DFT results

Within HSE06 on r²SCAN geometries, an O atom (bonded to 2 Ga and 1 Zn; 2.86 Å from the defect) at an O vacancy holding one H (charge -1; as H on metal; the missing O was bonded to 1 Ga and 2 Zn; nearest metals Zn at 1.3 Å, Zn at 2.0 Å, Ga at 2.7 Å, Ga at 3.2 Å and Ga at 3.4 Å) in amorphous Ga-Zn-O with Ga:Zn = 1:2 (remark: such values missed their lab check; a learned potential made the glass; metals trap two of the electrons, and in HSE06 such forms are almost never as stable as charge +1) is found to have a ¹⁷O quadrupolar coupling constant C_Q of 5.99 MHz.
the aqueous cleavage of the Si-C bond of SiF₃-CH₂OH (a cluster model of a low-k film, as made or after a plasma) by OH⁻ (3 additional explicit water molecules, 1 M etchant, associative pathway, not the lowest path found) was studied in ωB97M-V/SMD//B3LYP-D4 (remark: this method missed its lab check), where its Gibbs free energy barrier at 25 °C (largest rise from the reactants or any preceding minimum) equals 142.2 kJ/mol.
Within r²SCAN-D4//ωB97X-D3(BJ), the gas-phase dissociative electron attachment e⁻ + Zr(OMe)4(PH3) → Zr(OMe)3(PH3) + OCH3⁻ (remark: not checked against measurements) is found to have a 0 K thermochemical threshold energy of 3.10 eV.
Within DFT (r2SCAN), cleavage fracture on a (001) plane decorated with W_Mo substitutional defects in moly disilicide (space group I4/mmm, No. 139) (C11b-type structure, W coverage 2.44 nm⁻² (1 per 4 in-plane primitive cells), neutral supercell, cut across a 1.33 Å interplanar gap, both faces Si-terminated) is found to have a cleavage stress σ at an opening of 2.2 Å (unrelaxed) of 5.13 GPa.